Task: estimate the DFT (PBE) result for the (100) ordered Si0.5Ge0.5O2 surface in Cmmm (6.1 Å film).
Answer: γ_surf 0.8 J/m2

Q: What does DFT (PBEsol) give for the (110) zincblende CdSe surface (6.6 Å film)?
A: The ionization potential is 5.7 eV.
In the lab, CdSe (phase not stated) shows an ionisation energy of 6.62 eV (single crystal, (110) face, 1x1 surface).

Task: estimate the DFT (PBE) result for a two-dimensional (2D) nanosheet of BAs in P-6m2 (2 layers) (remark: doubtful).
Answer: ionization potential 5.0 eV

Q: What does DFT (PBEsol) give for Ge-site Sb (SbGe) (site 2 of 6) in ordered Ge0.6Si0.4 in P1 (1 in 18) (remark: doubtful)?
A: The energy of substitution is 0.9 eV.